Calculated properties

| formula | space group | method | formation energy [eV/atom] |
|---|---|---|---|
| Au4SnGe3As4 | P1 | DFT-HSE06 | -0.09 |
| Si5GeSn4 | I-4m2 | DFT-r2SCAN | 0.15 |
| PdPtSb | F-43m | DFT (LDA) | -0.16 |
| orthorhombic V2NbTa4 | Cmmm, #65 | DFT-r2SCAN | 0.01 |